## RuZrWN2 (#160)
SG4 results
volume: 11.8 Å³/atom

## WInO4 (#65), +1% uniaxial strain along [010]
r²SCAN results
longest distance from W to its first shell of neighbours: 2.039 Å
mean transverse strain: -0.214 %

## W2Se3Te (R3m)
HSE06 results
calculated band gap: 1.18 eV

## Nb8Cu (#139)
r²SCAN+D3(BJ)-ATM results
volume: 17.2 Å³/atom

## NiCuCl6 (R-3)
PBEsol results
energy of formation: -0.42 eV/atom

## ordered PbHf0.5Ti0.5O3 (#123)
rSCAN results
calculated band gap: 1.99 eV

## SiGe (P-3m1)
HSE06 results
calculated band gap: 1.14 eV
observed: Si0.5Ge0.5 (alloy, amorphous): optical gap = 1.43 eV (film, hydrogenated a-Si,Ge:H, about 50 at.% Ge, magnetron sputtered, Tauc plot)

## C8H10ClN3O (#2), at 1.5 GPa
DD-RSH-CAM results
calculated band gap: 5.05 eV

## Ta2CoIrGe2 (#26), +1.2% biaxial strain in the (100) plane
r²SCAN results
remark: doubtful: the average over energy may be far from the value at the Fermi level itself, and can even change the other way
density of states within about 0.4 eV of the Fermi level: 0.381 states/eV per atom

## ordered Hf0.25Zr0.75S0.25Te1.75 (#156), -0.8% biaxial strain in the (0001) plane
r²SCAN+D3(BJ) results
calculated band gap: 0.00 eV

## Pd5Hg (P4/mmm)
PBEsol results
remark: doubtful
density of states within about 0.2 eV of the Fermi level: 1.365 states/eV per atom

## Ca2Ir4InGe3 (#115), -3.6% uniaxial strain along [001]
r²SCAN results
density of states within about 0.2 eV of the Fermi level: 0.415 states/eV per atom
energy relative to the unstrained cell: 7.630 meV/atom
uniaxial stress, positive in tension: -3.807 GPa

## LuCuSb2 (#129)
HSE06 results
calculated band gap: 0.00 eV

## ordered VS0.5Se1.5 (#31), on the lattice of Sn2SSe3
HSE06 results
net moment: 0.33 μB/atom

## Zr3Bi2Sb (Cmcm), -1.5% uniaxial strain along [010]
HSE06 results
volume: 24.1 Å³/atom

## CoPtGeSi (Pmc21)
PET-OMat-S (machine-learned potential) results
volume: 14.2 Å³/atom

## Mn2IrCo2NiAl2 (#74)
PBEsol results
density of states within about 0.4 eV of the Fermi level: 0.513 states/eV per atom
spin polarisation near the Fermi level: 28.13 %
largest spin moment on one atom: 3.071 μB

## CdGd3O (#166)
SevenNet-0 (machine-learned potential) results
bulk modulus: 66 GPa

## HfSn2PtS8 (#156)
HSE06 results
onset of strong absorption (10 per μm): 2.515 eV
reflectance at 589 nm: 28.49 %
refractive index at 589 nm: 3.289
extinction coefficient at 589 nm: 0.002
refractive index at 193 nm: 2.737
extinction coefficient at 193 nm: 1.781

## Ca2PbCl6 (#162), +1.5% biaxial strain in the (0001) plane
PET-OMAD-S+D3(BJ) (machine-learned potential) results
volume: 27.1 Å³/atom

## FePt2Ni (#123), -1.5% biaxial strain in the (001) plane
r²SCAN results
volume: 13.3 Å³/atom

## CuAg2NbS3Te (#8), Cm order with 50% unlike pairs
PET-MAD-S 1.6 (machine-learned potential) results
energy of formation: -0.56 eV/atom

## 1:2 ordered perovskite Ba3CoNb2O9
PBEsol results
volume: 13.3 Å³/atom

## MgIn3 (Pm-3m)
r²SCAN results
volume: 24.2 Å³/atom

## cubic perovskite RbCdF3
PBEsol+D3(BJ) results
energy of formation: -2.45 eV/atom

## Ba3ScAlO6 (Cmmm)
r²SCAN results
calculated band gap: 1.74 eV

## Mn2FePtPd2 (#99), +3% uniaxial strain along [110], other dimensions held
r²SCAN results
remark: not the ground state
density of states within about 0.2 eV of the Fermi level: 0.485 states/eV per atom
spin polarisation near the Fermi level: -53.06 %
largest spin moment on one atom: 4.168 μB
energy relative to the unstrained cell: 7.881 meV/atom
uniaxial stress, positive in tension: 5.154 GPa

## CsRbNbCl4Br2 (#119), -1.5% uniaxial strain along [001]
r²SCAN results
density of states within about 0.2 eV of the Fermi level: 1.215 states/eV per atom
energy relative to the unstrained cell: 0.362 meV/atom
uniaxial stress, positive in tension: -0.192 GPa

## Ba2Al3FeO8 (#143)
PBEsol results
remark: without LO-TO splitting
top optical phonon: 945 cm-1

## PtCu (C2)
r²SCAN+rVV10 results
remark: doubtful: the k-mesh, or the interpolation on it, may be too coarse
density of states within about 0.2 eV of the Fermi level: 0.620 states/eV per atom

## CuScS2 (#122)
r²SCAN results
density: 3.428 g/cm³
mean distance to the nearest neighbour: 2.355 Å
lattice constant a: 5.431 Å
lattice constant c: 11.34 Å
mean distance from the Sc site to its 4 nearest neighbours: 2.455 Å

## SnGe4Si7 (#8), -1% biaxial strain in the (010) plane
r²SCAN results
energy relative to the unstrained cell: 2.809 meV/atom
mean in-plane stress, positive in tension: -2.043 GPa